Simulation summary

Task: estimate the PBE result for rhombohedral CuCrS2 (space group R-3m, #166) (remark: doubtful: it includes the strain energy of another functional's geometry).
Answer: ΔEf -0.51 eV atom⁻¹

Q: What does PBE give for VTi3Si3Ge (space group Pm) (remark: doubtful: it includes the strain energy of another functional's geometry)?
A: The ΔEf is -0.43 eV atom⁻¹.

Task: estimate the MACE-MPA-0 (machine-learned potential) result for rhombohedral MnMgSe2 (space group R3m, #160) (remark: not the ground state).
Answer: ΔEf -0.85 eV atom⁻¹

Q: What does MACE-MPA-0+D3(BJ) (machine-learned potential) give for monoclinic Ga2GeSiO7 (space group Cm, #8)?
A: The ΔEf is -2.23 eV atom⁻¹.

Q: What does r2SCAN+D3(BJ) give for 1T-PtS2?
A: The ΔEf is -0.52 eV atom⁻¹.
When it is measured, the formation enthalpy is -108.8 kJ/mol.

Task: estimate the LDA result for tetragonal YGaAl2N4 (space group P-42m, #111).
Answer: ΔEf -1.37 eV atom⁻¹

Q: What does r2SCAN give for monoclinic P2TeO8 (space group C2/m, #12) (remark: doubtful: it includes the strain energy of another functional's geometry)?
A: The ΔEf is -1.67 eV atom⁻¹.

Q: What does MACE-MPA-0+D3(BJ) (machine-learned potential) give for orthorhombic SrCaZr2O6 (space group Cmmm, #65)?
A: The ΔEf is -3.44 eV atom⁻¹.